CdHgSSe (space group No. 25) was studied in DFT (r2SCAN), where its isotropic shear modulus μ (Hill approximation) equals 14.76 GPa, its isotropic Young's modulus in the Voigt–Reuss–Hill (VRH) scheme equals 40.66 GPa, its polycrystalline Poisson's ratio ν (Hill average) equals 0.377, its longitudinal wave velocity of the polycrystalline aggregate equals 3.418 km/s and its speed of sound (shear waves, polycrystal) equals 1.519 km/s.
CsPdO6Br (space group P312) was studied in DFT-PBEsol, where its isotropic shear modulus μ (Hill approximation) equals 25.11 GPa, its isotropic Young's modulus in the Voigt–Reuss–Hill (VRH) scheme equals 65.70 GPa, its elastic stiffness c11 equals 153.1 GPa, its elastic stiffness c12 equals 69.16 GPa and its elastic stiffness c13 equals 19.07 GPa.
Within PET-OMat-S (machine-learned potential), GeLaNi (space group No. 109) is found to have an isotropic shear modulus μ (Hill approximation) of 23.60 GPa, an isotropic Young's modulus in the Voigt–Reuss–Hill (VRH) scheme of 64.81 GPa, an elastic stiffness c11 of 110.5 GPa, an elastic stiffness c12 of 61.19 GPa, an elastic stiffness c13 of 76.78 GPa and an elastic stiffness c33 of 120.7 GPa.
GaSbTi₆ (space group No. 200) was studied in PET-OMat-S (machine-learned potential), where its isotropic shear modulus μ (Hill approximation) equals 36.41 GPa, its isotropic Young's modulus in the Voigt–Reuss–Hill (VRH) scheme equals 98.05 GPa, its elastic stiffness c11 equals 185.9 GPa, its elastic stiffness c12 equals 66.68 GPa, its elastic stiffness c44 equals 25.88 GPa and its polycrystalline Poisson's ratio ν (Hill average) equals 0.346.
Within DFT-PBEsol, Cd3Hg2Se2Te3 (space group R3m) is found to have an isotropic shear modulus μ (Hill approximation) of 14.15 GPa, an isotropic Young's modulus in the Voigt–Reuss–Hill (VRH) scheme of 38.42 GPa, an elastic stiffness c11 of 68.29 GPa, an elastic stiffness c12 of 35.59 GPa, an elastic stiffness c13 of 31.03 GPa and an elastic stiffness c33 of 71.63 GPa.
Within hybrid DFT (HSE06), Ba₂Ca₃Ge (space group No. 166) is found to have an isotropic shear modulus μ (Hill approximation) of 6.40 GPa, an isotropic Young's modulus in the Voigt–Reuss–Hill (VRH) scheme of 17.10 GPa, an elastic stiffness c11 of 25.14 GPa, an elastic stiffness c12 of 15.81 GPa, an elastic stiffness c13 of 10.23 GPa and an elastic stiffness c33 of 33.39 GPa.
BiS₆SbY₂ (space group No. 6) was studied in PET-OMAD-S (machine-learned potential), where its isotropic shear modulus μ (Hill approximation) equals 29.50 GPa, its isotropic Young's modulus in the Voigt–Reuss–Hill (VRH) scheme equals 76.16 GPa, its frequency of the highest optical mode at Γ in the computed cell equals 323.4 cm⁻¹, its polycrystalline Poisson's ratio ν (Hill average) equals 0.291, its longitudinal wave velocity of the polycrystalline aggregate equals 4.425 km/s and its speed of sound (shear waves, polycrystal) equals 2.403 km/s.
Fr₂H₆KRb₃ (space group No. 8) was studied in PET-MAD-S 1.6 (machine-learned potential), where its isotropic shear modulus μ (Hill approximation) equals 9.34 GPa, its isotropic Young's modulus in the Voigt–Reuss–Hill (VRH) scheme equals 22.75 GPa, its frequency of the highest optical mode at Γ in the computed cell equals 713.5 cm⁻¹, its ΔE_mix vs. P3̄m1 FrK₂H₃ and P3̄m1 FrRb₂H₃ equals 1.246 meV/atom, its polycrystalline Poisson's ratio ν (Hill average) equals 0.218 and its longitudinal wave velocity of the polycrystalline aggregate equals 2.685 km/s.
Within SevenNet-l3i5 (machine-learned potential), MoV₃ (space group No. 123) is found to have an isotropic shear modulus μ (Hill approximation) of 43.46 GPa, an isotropic Young's modulus in the Voigt–Reuss–Hill (VRH) scheme of 121.1 GPa, an elastic stiffness c11 of 235.9 GPa, an elastic stiffness c12 of 161.6 GPa, an elastic stiffness c13 of 157.0 GPa and an elastic stiffness c33 of 284.0 GPa.
Al₂Co₂MoNi (space group No. 107) was studied in SevenNet-l3i5 (machine-learned potential), where its isotropic shear modulus μ (Hill approximation) equals 69.64 GPa, its isotropic Young's modulus in the Voigt–Reuss–Hill (VRH) scheme equals 187.1 GPa, its frequency of the highest optical mode at Γ in the computed cell equals 392.2 cm⁻¹, its ΔE_mix vs. P4/mmm MoNi₃Al₂ and P4/mmm MoCo₃Al₂ equals -5.154 meV/atom, its polycrystalline Poisson's ratio ν (Hill average) equals 0.343 and its longitudinal wave velocity of the polycrystalline aggregate equals 6.319 km/s.
Cd₈S₂Se₃Te₃ (space group No. 1) was studied in SevenNet-l3i5 (machine-learned potential), where its isotropic shear modulus μ (Hill approximation) equals 12.81 GPa, its isotropic Young's modulus in the Voigt–Reuss–Hill (VRH) scheme equals 34.87 GPa, its frequency of the highest optical mode at Γ in the computed cell equals 240.8 cm⁻¹, its ΔE_mix vs. Pmn21 Cd₄SSe₃ and Pmn21 Cd₄STe₃ equals 6.067 meV/atom, its polycrystalline Poisson's ratio ν (Hill average) equals 0.361 and its longitudinal wave velocity of the polycrystalline aggregate equals 3.344 km/s.
Within DFT (r2SCAN), Ge3SiO8 (space group P2/m) is found to have an isotropic shear modulus μ (Hill approximation) of 164.6 GPa, an isotropic Young's modulus in the Voigt–Reuss–Hill (VRH) scheme of 409.4 GPa, a polycrystalline Poisson's ratio ν (Hill average) of 0.244, a longitudinal wave velocity of the polycrystalline aggregate of 9.165 km/s and a speed of sound (shear waves, polycrystal) of 5.335 km/s.
HfNa₂O₆W (space group No. 148) was studied in MACE-MPA-0 (machine-learned potential), where its isotropic shear modulus μ (Hill approximation) equals 33.11 GPa, its isotropic Young's modulus in the Voigt–Reuss–Hill (VRH) scheme equals 91.24 GPa, its elastic stiffness c11 equals 226.8 GPa, its elastic stiffness c12 equals 71.14 GPa, its elastic stiffness c13 equals 76.72 GPa and its elastic stiffness c33 equals 217.1 GPa.
Within PET-OMAD-S (machine-learned potential), YIn2AlN4 (space group I-4) is found to have an isotropic shear modulus μ (Hill approximation) of 43.93 GPa, an isotropic Young's modulus in the Voigt–Reuss–Hill (VRH) scheme of 119.3 GPa, an elastic stiffness c11 of 177.2 GPa, an elastic stiffness c12 of 118.8 GPa, an elastic stiffness c13 of 121.7 GPa and an elastic stiffness c33 of 176.2 GPa.
Within SevenNet-l3i5 (machine-learned potential), HfTi3Zn4 (space group I4/mmm) (remark: doubtful: it relaxed to a cell whose proportions differ from the given one's by over 8%) is found to have an isotropic shear modulus μ (Hill approximation) of 31.40 GPa, an isotropic Young's modulus in the Voigt–Reuss–Hill (VRH) scheme of 86.11 GPa, a frequency of the highest optical mode at Γ in the computed cell of 245.3 cm⁻¹, a ΔE_mix vs. P4/mmm TiZn and P4/mmm HfZn of 30.74 meV/atom and a polycrystalline Poisson's ratio ν (Hill average) of 0.371.
AgCdCuGeS₂Te₂ (space group No. 1) was studied in MACE-MPA-0 (machine-learned potential), where its isotropic shear modulus μ (Hill approximation) equals 14.23 GPa, its isotropic Young's modulus in the Voigt–Reuss–Hill (VRH) scheme equals 38.54 GPa, its frequency of the highest optical mode at Γ in the computed cell equals 290.6 cm⁻¹, its ΔE_mix vs. C2 Cu₂CdGeS₂Te₂ and C2 Ag₂CdGeS₂Te₂ equals -1.336 meV/atom, its polycrystalline Poisson's ratio ν (Hill average) equals 0.354 and its longitudinal wave velocity of the polycrystalline aggregate equals 3.443 km/s.
PdCuAl2 (space group P4/mmm) was studied in PET-OMAD-S (machine-learned potential), where its isotropic shear modulus μ (Hill approximation) equals 38.29 GPa, its isotropic Young's modulus in the Voigt–Reuss–Hill (VRH) scheme equals 105.0 GPa, its elastic stiffness c11 equals 217.2 GPa, its elastic stiffness c12 equals 64.03 GPa, its elastic stiffness c13 equals 130.5 GPa and its elastic stiffness c33 equals 142.7 GPa.
Within DFT-PBEsol, AlC₂O₆Rb (space group No. 148) is found to have an isotropic shear modulus μ (Hill approximation) of 34.87 GPa, an isotropic Young's modulus in the Voigt–Reuss–Hill (VRH) scheme of 88.53 GPa, an elastic stiffness c11 of 179.8 GPa, an elastic stiffness c12 of 32.71 GPa and an elastic stiffness c13 of 38.04 GPa.
CuSnBi (space group F-43m) was studied in DFT-PBEsol, where its isotropic shear modulus μ (Hill approximation) equals 13.31 GPa, its isotropic Young's modulus in the Voigt–Reuss–Hill (VRH) scheme equals 37.56 GPa, its elastic stiffness c11 equals 122.1 GPa, its elastic stiffness c12 equals 44.12 GPa, its elastic stiffness c44 equals 5.18 GPa and its polycrystalline Poisson's ratio ν (Hill average) equals 0.411.
HfN₂Ti (space group No. 141) was studied in SevenNet-0 (machine-learned potential), where its isotropic shear modulus μ (Hill approximation) equals 110.9 GPa, its isotropic Young's modulus in the Voigt–Reuss–Hill (VRH) scheme equals 295.4 GPa, its elastic stiffness c11 equals 572.5 GPa, its elastic stiffness c12 equals 145.0 GPa, its elastic stiffness c13 equals 149.9 GPa and its elastic stiffness c33 equals 594.8 GPa.
Within PET-OMat-S (machine-learned potential), KLi2SbSe4 (space group I-42m) is found to have an isotropic shear modulus μ (Hill approximation) of 9.31 GPa, an isotropic Young's modulus in the Voigt–Reuss–Hill (VRH) scheme of 24.20 GPa, an elastic stiffness c11 of 40.02 GPa, an elastic stiffness c12 of 20.01 GPa, an elastic stiffness c13 of 15.39 GPa and an elastic stiffness c33 of 18.56 GPa.
Within MACE-MPA-0 (machine-learned potential), O₉Sr₃Ti₂Zr (space group No. 164) is found to have an isotropic shear modulus μ (Hill approximation) of 95.33 GPa, an isotropic Young's modulus in the Voigt–Reuss–Hill (VRH) scheme of 238.8 GPa, an elastic stiffness c11 of 289.9 GPa, an elastic stiffness c12 of 99.85 GPa, an elastic stiffness c13 of 101.7 GPa and an elastic stiffness c33 of 263.6 GPa.
Within DFT-PBEsol, HfTiO4 (space group I41/amd) is found to have an isotropic shear modulus μ (Hill approximation) of 51.93 GPa, an isotropic Young's modulus in the Voigt–Reuss–Hill (VRH) scheme of 143.9 GPa, an elastic stiffness c11 of 347.7 GPa, an elastic stiffness c12 of 127.0 GPa, an elastic stiffness c13 of 139.5 GPa and an elastic stiffness c33 of 387.7 GPa.
Within PET-OMAD-S (machine-learned potential), AgInMgPt (space group No. 216) is found to have an isotropic shear modulus μ (Hill approximation) of 28.97 GPa, an isotropic Young's modulus in the Voigt–Reuss–Hill (VRH) scheme of 79.80 GPa, an elastic stiffness c11 of 119.4 GPa, an elastic stiffness c12 of 102.9 GPa, an elastic stiffness c44 of 62.41 GPa and a polycrystalline Poisson's ratio ν (Hill average) of 0.377.
Within PET-MAD-S 1.6 (machine-learned potential), AlNbO4 (space group P2/c) is found to have an isotropic shear modulus μ (Hill approximation) of 90.30 GPa, an isotropic Young's modulus in the Voigt–Reuss–Hill (VRH) scheme of 237.3 GPa, a polycrystalline Poisson's ratio ν (Hill average) of 0.314, a longitudinal wave velocity of the polycrystalline aggregate of 8.103 km/s, a speed of sound (shear waves, polycrystal) of 4.220 km/s and a θD from elastic constants of 651.8 K.
AsGeNa (space group No. 186) was studied in PET-OMat-S (machine-learned potential), where its isotropic shear modulus μ (Hill approximation) equals 19.44 GPa, its isotropic Young's modulus in the Voigt–Reuss–Hill (VRH) scheme equals 48.69 GPa, its elastic stiffness c11 equals 78.21 GPa, its elastic stiffness c12 equals 18.47 GPa, its elastic stiffness c13 equals 16.29 GPa and its elastic stiffness c33 equals 45.86 GPa.
KAlPH (space group P63mc) was studied in PET-OMat-S (machine-learned potential), where its isotropic shear modulus μ (Hill approximation) equals 26.01 GPa, its isotropic Young's modulus in the Voigt–Reuss–Hill (VRH) scheme equals 63.71 GPa, its elastic stiffness c11 equals 93.33 GPa, its elastic stiffness c12 equals 29.87 GPa, its elastic stiffness c13 equals 18.05 GPa and its elastic stiffness c33 equals 49.48 GPa.
AgCu₂Pt (space group No. 40) was studied in PET-MAD-S 1.6 (machine-learned potential), where its isotropic shear modulus μ (Hill approximation) equals 43.03 GPa, its isotropic Young's modulus in the Voigt–Reuss–Hill (VRH) scheme equals 117.5 GPa, its polycrystalline Poisson's ratio ν (Hill average) equals 0.365, its longitudinal wave velocity of the polycrystalline aggregate equals 4.004 km/s, its speed of sound (shear waves, polycrystal) equals 1.845 km/s and its θD from elastic constants equals 256.0 K.
Al₅P₄Sb (space group No. 82) was studied in GFN1-xTB (tight binding), where its isotropic shear modulus μ (Hill approximation) equals 33.92 GPa, its isotropic Young's modulus in the Voigt–Reuss–Hill (VRH) scheme equals 87.32 GPa, its elastic stiffness c11 equals 106.6 GPa, its elastic stiffness c12 equals 45.53 GPa, its elastic stiffness c13 equals 53.09 GPa and its elastic stiffness c33 equals 98.37 GPa.
C₃HfTi₂ (space group No. 71) was studied in PET-OMat-S (machine-learned potential), where its isotropic shear modulus μ (Hill approximation) equals 154.8 GPa, its isotropic Young's modulus in the Voigt–Reuss–Hill (VRH) scheme equals 383.6 GPa, its polycrystalline Poisson's ratio ν (Hill average) equals 0.239, its longitudinal wave velocity of the polycrystalline aggregate equals 7.618 km/s, its speed of sound (shear waves, polycrystal) equals 4.461 km/s and its θD from elastic constants equals 661.4 K.
CuMnO₆Sr₄ (space group No. 12) was studied in hybrid DFT (HSE06), where its isotropic shear modulus μ (Hill approximation) equals 47.84 GPa, its isotropic Young's modulus in the Voigt–Reuss–Hill (VRH) scheme equals 121.9 GPa, its frequency of the highest optical mode at Γ in the computed cell equals 643.2 cm⁻¹, its maximum local spin moment equals 3.290 μ_B, its ΔE_mix vs. Immm Sr₂CuO₃ and Immm Sr₂MnO₃ equals -55.37 meV/atom and its polycrystalline Poisson's ratio ν (Hill average) equals 0.274.
TaNbMo3 (space group I4mm) was studied in SevenNet-0 (machine-learned potential), where its isotropic shear modulus μ (Hill approximation) equals 38.68 GPa, its isotropic Young's modulus in the Voigt–Reuss–Hill (VRH) scheme equals 109.9 GPa, its elastic stiffness c11 equals 288.0 GPa, its elastic stiffness c12 equals 214.7 GPa, its elastic stiffness c13 equals 198.2 GPa and its elastic stiffness c33 equals 277.5 GPa.